Simulation summary

Calculations on an ordered monolayer of the thiol C6HF5S (R-SH → RS* + H*, R = pentafluorophenyl, H* on a surface anion) on pristine m-HfO2(001) (grafting density 1.9 molecules/nm², 1 per simulation cell) with r²SCAN+rVV10 on rev-vdW-DF2 geometries (remark: this kind of calculation missed its lab check; such changes were mostly too negative; the surface may rebuild to a lower form; the reference surface relaxed to a lower form) yield a change in work function on coating (the step in the vacuum level, with no band bending) of 0.46 eV.
Calculations on a Ga atom (bonded to 4 O; 3.90 Å from the defect) at interstitial H (charge -1; as a hydroxyl; nearest metals In at 2.6 Å, Ga at 2.8 Å, In at 2.9 Å, Ga at 3.0 Å and In at 3.1 Å) in amorphous 2:3:1 indium-gallium-zinc oxide with LAK on r²SCAN geometries (remark: such values missed their lab check; a learned potential made the glass; metals trap two of the electrons, and in HSE06 such forms are almost never as stable as charge +1; includes a lasting rearrangement of the glass) yield a quadrupole coupling C_Q of ⁷¹Ga of 14.4 MHz.
Calculations on an interstitial F atom in alpha-Ga2O3 (defects of charge -1 at 1×10²⁰ cm⁻³, no scattering by free electrons or holes, mean over crystal directions) with r²SCAN + T-matrix and Boltzmann transport (remark: this method missed its lab check on dopants that give free carriers; the defect's scattering is probably a little low) yield a lattice thermal conductivity at 200 K of 25.0 W/(m K), a lattice thermal conductivity at 400 K of 11.1 W/(m K) and a lattice thermal conductivity at 600 K of 7.30 W/(m K).
Calculations on O interstitial in amorphous InGaZnO4 (at a site where it rests at charge 0 as a peroxide ion, with O bonded to Ga at 2.04 Å, Zn at 2.16 Å, In at 2.27 Å, and O bonded to Ga at 2.06 Å, Ga at 2.15 Å, In at 2.42 Å) with DD-PBE0 (remark: a learned potential made the glass; not checked against measurements, and a related check on crystals missed; one site in one model; includes a lasting rearrangement of the glass) yield a transition level below conduction band (0/-2) of 1.39 eV.